Simulation summary

Task: estimate the HSE06 on r2SCAN geometries result for a Zn atom (bonded to 4 O at 1.88 to 2.17 Å) in amorphous In-Ga-Zn oxide (In:Ga:Zn = 2:1:2) (defect-free, quenched sample 1) (remark: such values missed their lab check; a learned potential made the glass).
Answer: ⁶⁷Zn quadrupolar coupling constant C_Q -28.2 MHz

Q: What does LAK on r2SCAN geometries give for a Zn atom (bonded to 4 O; 3.53 Å from the defect) at interstitial H (charge -1; as H on metal; nearest metals Zn at 1.7 Å, In at 1.9 Å, Ga at 2.9 Å, Zn at 3.4 Å and Zn at 3.5 Å) in amorphous In-Ga-Zn oxide (In:Ga:Zn = 1:1:2) (remark: such values missed their lab check; a learned potential made the glass; usually not the lowest form at this charge)?
A: The ⁶⁷Zn quadrupolar coupling constant C_Q is -12.9 MHz.

Task: estimate the r2SCAN result for a Zn atom (neighbours O at 1.94, 1.97, 1.99 and 2.09 Å; nearest metal Zn at 2.94 Å; 2.28 Å from the defect) at interstitial H (charge +1; as a hydroxyl; nearest metals Zn at 2.3 Å, Zn at 2.3 Å, Zn at 2.5 Å, Zn at 2.5 Å and In at 2.6 Å) in a-InZnO (In:Zn = 1:3) (remark: such values missed their lab check; a learned potential made the glass).
Answer: ⁶⁷Zn quadrupolar coupling constant C_Q 19.7 MHz and EFG tensor asymmetry 0.66

Task: estimate the HSE06 on r2SCAN geometries result for a Zn atom (bonded to 4 O at 1.92 to 2.09 Å) in amorphous In-Ga-Zn-O (In:Ga:Zn = 3:1:2) (quenched structure 5, no defects) (remark: such values missed their lab check; a learned potential made the glass).
Answer: ⁶⁷Zn quadrupolar coupling constant C_Q -23.1 MHz

Task: estimate the HSE06 on r2SCAN geometries result for a Zn atom (bonded to 4 O; 2.84 Å from the defect) at an O vacancy (charge 0; the missing O was bonded to 1 Ga and 3 Zn; nearest metals Zn at 1.5 Å, Ga at 1.6 Å, Zn at 2.2 Å, Zn at 2.6 Å and Zn at 2.8 Å) in amorphous In-Ga-Zn-O (In:Ga:Zn = 1:1:4) (remark: such values missed their lab check; a learned potential made the glass; includes a lasting rearrangement of the glass).
Answer: ⁶⁷Zn quadrupolar coupling constant C_Q 53.4 MHz

Task: estimate the HSE06 on r2SCAN geometries result for a Zn atom (bonded to 4 O; 2.29 Å from the defect) at an O vacancy holding one H (charge -1; as H on metal; the missing O was bonded to 1 Ga and 3 Zn; nearest metals Zn at 1.4 Å, Zn at 1.4 Å, Zn at 1.6 Å, Zn at 3.4 Å and Zn at 3.4 Å) in amorphous In-Ga-Zn-O (In:Ga:Zn = 1:3:6) (remark: such values missed their lab check; a learned potential made the glass; metals trap two of the electrons, and in HSE06 such forms are almost never as stable as charge +1).
Answer: ⁶⁷Zn quadrupolar coupling constant C_Q 19.0 MHz

Task: estimate the r2SCAN result for a Zn atom (bonded to 4 O; 2.33 Å from the defect) at interstitial H (charge -1; as a hydroxyl; nearest metals Zn at 2.3 Å, Zn at 2.5 Å, In at 2.7 Å, In at 2.9 Å and In at 2.9 Å) in a-InZnO (In:Zn = 2:1) (remark: such values missed their lab check; a learned potential made the glass; it may ionize in a larger cell; metals trap two of the electrons, and in HSE06 such forms are almost never as stable as charge +1; includes a lasting rearrangement of the glass).
Answer: ⁶⁷Zn quadrupolar coupling constant C_Q 37.8 MHz and EFG tensor asymmetry 0.25

Task: estimate the HSE06 on r2SCAN geometries result for a Zn atom (bonded to 4 O; 3.87 Å from the defect) at interstitial H (charge -1; as H on metal; nearest metals In at 1.7 Å, Zn at 2.7 Å, In at 2.7 Å, Zn at 3.9 Å and Ga at 3.9 Å) in amorphous InGaZnO4 with a low mass density of 5.53 g cm⁻³ (remark: such values missed their lab check; a learned potential made the glass; usually not the lowest form at this charge; includes a lasting rearrangement of the glass; the sign means little, as η is near 1).
Answer: ⁶⁷Zn quadrupolar coupling constant C_Q -15.9 MHz

Q: What does r2SCAN give for a Zn atom (bonded to 4 O; 3.10 Å from the defect) at an O vacancy (charge 0; the missing O was bonded to 1 Ga and 2 Zn; nearest metals Zn at 1.3 Å, Ga at 1.8 Å, Zn at 2.8 Å, Ga at 3.0 Å and Zn at 3.1 Å) in amorphous Ga-Zn oxide (Ga:Zn = 2:1) (remark: such values missed their lab check; a learned potential made the glass; includes a lasting rearrangement of the glass)?
A: The ⁶⁷Zn quadrupolar coupling constant C_Q is 27.3 MHz and the EFG tensor asymmetry is 0.21.

Q: What does LAK on r2SCAN geometries give for a Zn atom (bonded to 4 O; 3.63 Å from the defect) at an O vacancy holding one H (charge +1; as H on metal; the missing O was bonded to 1 In, 2 Ga and 1 Zn; nearest metals Ga at 1.8 Å, Ga at 2.1 Å, In at 2.2 Å, Zn at 2.4 Å and Zn at 3.6 Å) in amorphous In-Ga-Zn-O (In:Ga:Zn = 1:2:1) (remark: such values missed their lab check; a learned potential made the glass)?
A: The ⁶⁷Zn quadrupolar coupling constant C_Q is -22.8 MHz.

Task: estimate the HSE06 on r2SCAN geometries result for a Zn atom (bonded to 5 O at 1.97 to 2.28 Å) in amorphous In-Ga-Zn-O (In:Ga:Zn = 4:1:1) (quenched structure 3, no defects) (remark: such values missed their lab check; a learned potential made the glass).
Answer: ⁶⁷Zn quadrupolar coupling constant C_Q 32.1 MHz

Q: What does r2SCAN give for a Zn atom (bonded to 3 O; to 4 O without the defect; 2.53 Å from the defect) at an O vacancy holding one H (charge -1; as H on metal; the missing O was bonded to 2 In, 1 Ga and 1 Zn; nearest metals In at 1.5 Å, In at 1.8 Å, In at 2.6 Å, In at 2.8 Å and Ga at 3.4 Å) in amorphous In-Ga-Zn-O (In:Ga:Zn = 2:3:1) (remark: such values missed their lab check; a learned potential made the glass; metals trap two of the electrons, and in HSE06 such forms are almost never as stable as charge +1)?
A: The ⁶⁷Zn quadrupolar coupling constant C_Q is 50.2 MHz and the EFG tensor asymmetry is 0.55.

Q: What does r2SCAN with semicore states give for a Zn atom (bonded to 4 O at 1.87 to 2.08 Å) in a-InZnO (In:Zn = 1:5) (quenched structure 1, no defects) (remark: such values missed their lab check; a learned potential made the glass)?
A: The ⁶⁷Zn quadrupolar coupling constant C_Q is 26.5 MHz.

Q: What does r2SCAN give for a Zn atom (bonded to 4 O; to 5 O without the defect; 3.99 Å from the defect) at interstitial H (charge -1; as H on metal; nearest metals Zn at 1.6 Å, In at 1.9 Å, Zn at 2.4 Å, Zn at 2.7 Å and In at 2.8 Å) in a-InZnO (In:Zn = 1:1) (remark: such values missed their lab check; a learned potential made the glass; usually not the lowest form at this charge; the sign means little, as η is near 1)?
A: The ⁶⁷Zn quadrupolar coupling constant C_Q is 18.2 MHz and the EFG tensor asymmetry is 0.95.

Q: What does HSE06 on r2SCAN geometries give for a Zn atom (bonded to 4 O; 2.84 Å from the defect) at interstitial H (charge -1; as H on metal; nearest metals Ga at 1.7 Å, Zn at 2.0 Å, Zn at 2.4 Å, Zn at 2.8 Å and Zn at 3.2 Å) in amorphous In-Ga-Zn oxide (In:Ga:Zn = 2:1:3) (remark: such values missed their lab check; a learned potential made the glass; usually not the lowest form at this charge)?
A: The ⁶⁷Zn quadrupolar coupling constant C_Q is -27.5 MHz.

Task: estimate the r2SCAN with semicore states result for a Zn atom (bonded to 4 O at 1.92 to 2.18 Å) in amorphous In-Ga-Zn-O (In:Ga:Zn = 5:1:3) (quenched structure 2, no defects) (remark: such values missed their lab check; a learned potential made the glass).
Answer: ⁶⁷Zn quadrupolar coupling constant C_Q 34.4 MHz